First-principles data

When lanthanum incorporated on the hafnium sublattice (La(Hf)) in hafnium oxide (HfO₂) in Pca2₁, No. 29 (charge 0, spin 1/2, about C1 symmetry, nucleus: Hf with 7 O at 2.04 to 2.25 Å, 3.13 Å from the atom with the most spin) is calculated with HSE06 (remark: a lower, rearranged state exists; the electron may be partly the host's own; the isotropic part lacks core polarization), the principal component of A(¹⁷⁷Hf) with the smallest absolute value is -6.37 MHz, the ¹⁷⁷Hf principal hyperfine coupling constant (middle by magnitude) is -6.52 MHz and the ¹⁷⁷Hf A-tensor eigenvalue of largest magnitude is -7.33 MHz.